Q: What does PET-OMat-S (machine-learned potential) give for an Al-for-Zn substitution (Al_Zn) in Mg₃Cu₂Zn₂P₄ (P-3m1, trigonal) (1/8 substitution)?
A: The substitution energy is -0.09 eV.

Q: What does r²SCAN give for a neutral Zr-site vacancy (V_Zr) in ZrCuGa (F-43m, cubic) (48 atoms per supercell)?
A: The density of states within about 0.4 eV of the Fermi energy is 0.460 states/eV per atom.

Q: What does r²SCAN give for the neutral N self-interstitial (Nᵢ) in Ga₇N₂P₃As₂ (P1, triclinic) (28-atom cell, chemical potentials of the pure elements)?
A: The formation energy E_f is 1.92 eV.

Q: What does r²SCAN give for a Ge-for-As substitution (Ge_As) (site 1 of 2) in Zn₂Sn₂NAs₃ (C2, monoclinic) (1/12 substitution)?
A: The lattice parameter a is 12.25 Å, the unit-cell parameter b is 5.654 Å, the cell parameter along the c axis is 5.583 Å, the average bond length at the dopant site (4 nearest neighbors) is 2.594 Å and the change in average atomic volume is 0.134 %.

Q: What does LDA give for a Cd-for-In substitution (Cd_In) (site 2 of 3) in In₃GaSe₄ (R3m, rhombohedral) (1/12 substitution)?
A: The theoretical E_gap (HOMO-LUMO) is 0.000 eV.

Task: estimate the HSE06 result for a nanosheet of CaPb₂Br₆.
Answer: lattice parameter a 4.403 Å, unit-cell parameter b 23.05 Å and thickness excluding van der Waals radii 3.284 Å

Task: estimate the HISS result for the Mg₂ZnN₂ (100) surface (C2/m, monoclinic) (18.5 Å thick film).
Answer: theoretical minimum direct energy gap 2.331 eV

Q: What does r²SCAN give for the AuSn₅Sb₄ (100) surface (I4/mmm, tetragonal) (4.2 Å thick film)?
A: The avg. NN distance r_NN is 2.840 Å, the distance between the top and bottom atomic planes of the slab is 3.224 Å and the shortest nearest-neighbor distance is 2.777 Å.

Q: What does GGA-PBEsol give for a Sb-for-P substitution (Sb_P) in biphosphammite (H₆PNO₄) (1/4 substitution) (remark: doubtful: it relaxed to a cell whose proportions differ from the given one's by over 8%)?
A: The substitution energy is 4.88 eV.

Q: What does r2SCAN+rVV10 give for a Pb-for-Sb substitution (Pb_Sb) in SbSeCl (R-3m, rhombohedral) (1/8 substitution) (remark: doubtful: it includes the strain energy of another functional's geometry)?
A: The substitution energy is -0.25 eV.

Task: estimate the GGA-PBEsol result for a neutral F interstitial (Fᵢ) in ZrSSe (Pnma, orthorhombic) (24-atom cell, chemical potentials of the pure elements).
Answer: formation energy E_f -2.45 eV

Task: estimate the HSE12 result for the Nb₂Ru₆B (111) surface (Fm-3m, cubic) (4.5 Å thick film) (remark: doubtful: it includes the strain energy of another functional's geometry).
Answer: E_surf 2.96 J/m^2